formula, symmetry, system, method, remark, result
RuZr2Si2, "P4/mbm, no. 127", -, r²SCAN, -, electronic DOS in a window of about ±0.2 eV centered on the Fermi energy 0.339 states/eV per atom
Al3CuAgLa, "P-6m2, no. 187", -, SCAN+rVV10, -, electronic DOS in a window of about ±0.2 eV centered on the Fermi energy 0.285 states/eV per atom
WTaN2, "Pmc21, no. 26", in the unit cell of TaNbN2, PBEsol, -, electronic DOS in a window of about ±0.2 eV centered on the Fermi energy 0.669 states/eV per atom
Ti2Mo, C2/m, -, rSCAN, -, electronic DOS in a window of about ±0.2 eV centered on the Fermi energy 1.354 states/eV per atom; average v_F 2.781 10⁵ m/s
Ti2Nb2N3, I4/mmm, -, r2SCAN+SOC, -, electronic DOS in a window of about ±0.2 eV centered on the Fermi energy 0.457 states/eV per atom
Ti4C2AsP, "P-6m2, no. 187", in the unit cell of Ti4C2SbP, HISS, -, electronic DOS in a window of about ±0.2 eV centered on the Fermi energy 0.525 states/eV per atom
MnPd5, "Cmmm, no. 65", -, optB86b-vdW, -, electronic DOS in a window of about ±0.2 eV centered on the Fermi energy 1.145 states/eV per atom; spin polarization P close to the Fermi level 11.18 %; max. atomic spin moment m_s 3.857 Bohr magnetons
In2NiCu, P4/mmm, -, rMS-RPBEl, -, electronic DOS in a window of about ±0.2 eV centered on the Fermi energy 0.265 states/eV per atom; average v_F 9.658 10⁵ m/s
TiTa4Mo, C2/m, +0.75% uniaxial strain along [100], PBEsol, -, "electronic DOS in a window of about ±0.2 eV centered on the Fermi energy 1.316 states/eV per atom; strain energy per atom 0.545 meV per atom; uniaxial stress (+ tensile, − compressive) 1.282 GPa"
InSnSb, F-43m, -, PBEsol, -, electronic DOS in a window of about ±0.2 eV centered on the Fermi energy 0.668 states/eV per atom; average v_F 9.118 10⁵ m/s
ZrGa2, P6/mmm, -, N12-SX, -, electronic DOS in a window of about ±0.2 eV centered on the Fermi energy 0.143 states/eV per atom
TaIr4Al5, P4/mmm, -, LDA, -, electronic DOS in a window of about ±0.2 eV centered on the Fermi energy 0.256 states/eV per atom
RuMo2, "P-3m1, no. 164", -, rev-vdW-DF2, -, electronic DOS in a window of about ±0.2 eV centered on the Fermi energy 1.242 states/eV per atom
HfZrMo2Si2, Cm, on the lattice of HfZrTa2Si2, vdW-DF-cx, -, electronic DOS in a window of about ±0.2 eV centered on the Fermi energy 0.645 states/eV per atom
PdTiZr, "P4/nmm, no. 129", +1.6% biaxial strain parallel to (001), r²SCAN, -, electronic DOS in a window of about ±0.2 eV centered on the Fermi energy 0.714 states/eV per atom; strain energy per atom 2.951 meV per atom; average in-plane stress (tensile positive) 2.005 GPa
SnCuZr6, "Pm-3, no. 200", -, PBEsol, -, electronic DOS in a window of about ±0.2 eV centered on the Fermi energy 0.643 states/eV per atom; shear modulus (VRH average) 57.32 GPa; Young's modulus E in the Hill approximation 146.7 GPa; single-crystal elastic constant C11 214.2 GPa; single-crystal elastic constant C12 59.60 GPa; single-crystal elastic constant C44 46.86 GPa
AuInSb, P4/nmm, -, AM05, -, electronic DOS in a window of about ±0.2 eV centered on the Fermi energy 0.338 states/eV per atom
Zn2Ni2NbTi, "P-3m1, no. 164", -2% [1-100] uniaxial strain, PBEsol, -, "electronic DOS in a window of about ±0.2 eV centered on the Fermi energy 0.428 states/eV per atom; strain energy per atom 4.305 meV per atom; uniaxial stress (+ tensile, − compressive) -5.281 GPa"
SnCd3S4, "P4/mmm, no. 123", -, rSCAN, -, electronic DOS in a window of about ±0.2 eV centered on the Fermi energy 0.099 states/eV per atom
V3Zr, "Fm-3m, no. 225", in the unit cell of TiV3, PBEsol, -, electronic DOS in a window of about ±0.2 eV centered on the Fermi energy 1.560 states/eV per atom; average v_F 3.694 10⁵ m/s; intraband plasma frequency ω_p (isotropic average) 6.787 eV; direction-averaged ρλ 4.609 10⁻¹⁶ Ω m²
CoSn2, I4/mcm, -, optB88-vdW, -, electronic DOS in a window of about ±0.2 eV centered on the Fermi energy 0.541 states/eV per atom
AgAu, "Fd-3m, no. 227", -, PBEsol+SOC, doubtful, electronic DOS in a window of about ±0.2 eV centered on the Fermi energy 0.316 states/eV per atom
LaNa2Ba, "P4/mmm, no. 123", -, PBEsol, -, electronic DOS in a window of about ±0.2 eV centered on the Fermi energy 1.316 states/eV per atom; single-crystal elastic constant C11 25.18 GPa; single-crystal elastic constant C12 2.19 GPa; single-crystal elastic constant C13 8.36 GPa; single-crystal elastic constant C33 20.22 GPa; single-crystal elastic constant C44 8.04 GPa
NiCuAg3, Cm, at 4 GPa, r2SCAN+rVV10, -, electronic DOS in a window of about ±0.2 eV centered on the Fermi energy 0.398 states/eV per atom